Simulation summary

Task: estimate the SevenNet-0 (machine-learned potential) result for rhombohedral In5 N2 P2 Sb1 in R3m, #160.
Answer: enthalpy of formation 0.13 eV per atom

Q: What does DFT-LDA give for orthorhombic Al1 Mg2 in Pnma, #62 (remark: doubtful: it includes the strain energy of another functional's geometry)?
A: The enthalpy of formation is 0.03 eV per atom.

Q: What does SevenNet-l3i5 (machine-learned potential) give for orthorhombic Cr1 Pd3 Rh5 in Imm2, #44?
A: The enthalpy of formation is -0.01 eV per atom.

Task: estimate the r2SCAN+SOC result for Hf3Si5Ge in C2.
Answer: enthalpy of formation -0.45 eV per atom

Q: What does PET-OMat-S (machine-learned potential) give for hexagonal As1 Au1 C2 Zr4 in P-6m2, #187?
A: The enthalpy of formation is -0.88 eV per atom.

Q: What does r²SCAN give for BaTa3O8 in P21/m (remark: doubtful: it includes the strain energy of another functional's geometry)?
A: The enthalpy of formation is -3.01 eV per atom.

Task: estimate the r²SCAN result for tetragonal Ag1 Fe1 Ga2 Pt4 in P4/mmm, #123 (remark: not the ground state; doubtful: it includes the strain energy of another functional's geometry).
Answer: enthalpy of formation -0.41 eV per atom

Task: estimate the r²SCAN result for tetragonal Ba1 O5 Sr4 in I4/m, #87.
Answer: enthalpy of formation -2.95 eV per atom

Task: estimate the OFR2 result for MgLaNi2P2 in P-3m1.
Answer: enthalpy of formation -0.94 eV per atom

Q: What does DFT-LDA give for monoclinic Li2 Na1 S6 Y3 in C2/m, #12 (remark: doubtful: it includes the strain energy of another functional's geometry)?
A: The enthalpy of formation is -1.98 eV per atom.

Q: What does DFT-LDA give for monoclinic Cu1 Ni2 Se6 in C2/m, #12 (remark: doubtful: it includes the strain energy of another functional's geometry)?
A: The enthalpy of formation is -0.19 eV per atom.

Q: What does BEEF-vdW give for orthorhombic Ca3 Sr3 Zn2 in Pmm2, #25 (remark: doubtful: it includes the strain energy of another functional's geometry)?
A: The enthalpy of formation is -0.11 eV per atom.

Q: What does SevenNet-0+D3(BJ) (machine-learned potential) give for monoclinic C18H8O4 in P2_1/c, #14?
A: The enthalpy of formation is -0.10 eV per atom.

Task: estimate the PET-OMAD-S (machine-learned potential) result for tetragonal Ge2 Se3 Sn2 Te1 in P4mm, #99.
Answer: enthalpy of formation -0.29 eV per atom

Q: What does PET-MAD-S 1.6 (machine-learned potential) give for tetragonal Ga1 La2 Te1 in P4/mmm, #123?
A: The enthalpy of formation is -1.17 eV per atom.

Q: What does RPA@r2SCAN give for tetragonal C1 La1 Os2 Zn2 in P4/mmm, #123?
A: The enthalpy of formation is -0.14 eV per atom.

Q: What does r2SCAN+D3(BJ) give for trigonal Al1 Ga1 P1 Sb1 in P3m1, #156?
A: The enthalpy of formation is -0.28 eV per atom.

Q: What does r2SCAN+SOC give for orthorhombic Be8 Hf1 Nb3 in Fmmm, #69?
A: The enthalpy of formation is -0.21 eV per atom.

Task: estimate the rSCAN result for tetragonal Au3 Te4 V1 in P-42m, #111 (remark: doubtful: it includes the strain energy of another functional's geometry).
Answer: enthalpy of formation -0.10 eV per atom

Q: What does MACE-MPA-0 (machine-learned potential) give for InAl3AsSb3 in Pmm2?
A: The enthalpy of formation is -0.20 eV per atom.

Q: What does r2SCAN-L give for 1T-niobium(IV) selenide (remark: doubtful: it includes the strain energy of another functional's geometry)?
A: The enthalpy of formation is -0.91 eV per atom.

Q: What does RPA@r2SCAN give for tetragonal magnesium boronitride (Mg3BN3) in P4/mmm, #123 (remark: doubtful: it includes the strain energy of another functional's geometry)?
A: The enthalpy of formation is -0.97 eV per atom.

Q: What does r²SCAN give for tetragonal Ca2 O5 Sc2 in P4/mmm, #123?
A: The enthalpy of formation is -3.38 eV per atom.

Q: What does HSE give for monoclinic Ga2 Se1 Te3 Zn1 in C2, #5?
A: The enthalpy of formation is -0.56 eV per atom.